DFT results

Task: estimate the DFT-PBEsol result for the (100) ThCr2Si2-type Co2SrSi2 surface (film 5.8 angstroms in thickness).
Answer: average DOS within approximately ±0.2 eV of the Fermi level 0.609 states/eV per atom

Q: What does DFT-r2SCAN give for the (11-20) NbZrHf2N4 surface [P-6m2, hexagonal] (film 6.2 angstroms in thickness) (remark: doubtful: the average over energy may be far from the value at the Fermi level itself, and can even change the other way)?
A: The average DOS within approximately ±0.2 eV of the Fermi level is 0.366 states/eV per atom.

Task: estimate the DFT-HSE06 result for the (10-10) AlAu2Hf surface [P63/mmc, hexagonal] (film 11.4 angstroms in thickness) (remark: doubtful: it includes the strain energy of another functional's geometry).
Answer: surface energy σ 1.87 J m-2

Q: What does DFT-r2SCAN give for a neutral vacancy on the O sublattice (site 4 of 4) in Zn2GeSi2O8 [P-1, triclinic] (26-atom supercell, referenced to the pure elements)?
A: The E_f is 4.02 eV.

Task: estimate the DFT-r2SCAN result for a La atom occupying an Y lattice site (site 3 of 3) in Zn3Y2Mg [P-3m1, trigonal] (sublattice concentration 1/12).
Answer: ΔE_sub 0.22 eV

Q: What does DFT-PBEsol give for LaCu2Ga3 [P6/mmm]?
A: The average DOS within approximately ±0.4 eV of the Fermi level is 0.329 states/eV per atom.

Q: What does r2SCAN+rVV10 give for a 2D sheet of SnMgSi2O6 [R3, rhombohedral] (number of layers: 1)?
A: The average electron effective mass is 1.02 m0.

Task: estimate the DFT-r2SCAN result for a neutral F interstitial defect in InScN2 [P-4m2, tetragonal] (32-atom supercell, referenced to the pure elements).
Answer: E_f -1.18 eV

Q: What does DFT-r2SCAN give for neutral antisite Tl on the Pb sublattice in HfPbTl2Se4 [C2/c, monoclinic] (32-atom host supercell)?
A: The calculated largest gap near E_F is 0.981 eV and the calculated electronic gap between occupied and empty levels is 0.000 eV.

Task: estimate the DFT-PBEsol result for RhCuF6 [P-31c, trigonal].
Answer: maximum site-projected spin moment 0.775 μ_B

Q: What does DFT-PBEsol give for a Fe atom occupying a Co lattice site (next to 8 Ga) in Ga2ZnCo3 [P4/mmm, tetragonal] (sublattice concentration 1/12)?
A: The ΔE_sub is 0.45 eV.

Task: estimate the DFT-r2SCAN result for a neutral vacancy on the Pd sublattice in PdCs2H2 [I4/mmm, tetragonal] (25-atom supercell, referenced to the pure elements).
Answer: E_f 0.91 eV

Q: What does DFT-r2SCAN give for the (100) CrMo3C4 surface [Imm2, orthorhombic] (film 5.7 angstroms in thickness)?
A: The workfunction is 4.27 eV.

Q: What does MS0 give for a Ba atom occupying a Nb lattice site in Nb2Ca2O7 [Fd-3m, cubic] (sublattice concentration 1/8)?
A: The net μ_spin per cell is 3 μ_B and the maximum site-projected spin moment is 0.477 μ_B.

Q: What does DFT-r2SCAN give for the (110) Rh5Y4Ca surface [P4/mmm, tetragonal] (film 9.6 angstroms in thickness)?
A: The surface energy σ is 1.37 J m-2.

Q: What does DFT-HSE06 give for the (11-20) β-Nb2C surface [P-31m, trigonal] (film 10.8 angstroms in thickness)?
A: The calculated electronic band gap is 0.00 eV.
Measurements on bulk NbC0.5 (alloy, orthorhombic) find a band gap of 0 eV (a metal, no gap).